{"formula": "β-NaFeO2-type LiInS2", "xc": "r2SCAN", "dNN(Li–S) [angstrom]": 2.44, "dNN(In–S) [angstrom]": 2.47}
{"formula": "breathing pyrochlore CuInCr4S8", "xc": "r2SCAN", "dNN(Cu–S) [angstrom]": 2.31, "dNN(Cr–S) [angstrom]": 2.39, "dNN(In–S) [angstrom]": 2.44}
{"formula": "BaNbO2N", "sg": "P4mm", "xc": "r2SCAN", "dNN(Nb–N) [angstrom]": 1.80, "dNN(Nb–O) [angstrom]": 2.05, "dNN(Ba–O) [angstrom]": 2.82}
{"formula": "rhombohedral NdOF", "xc": "r2SCAN", "dNN(Nd–O) [angstrom]": 2.37, "dNN(Nd–F) [angstrom]": 2.52}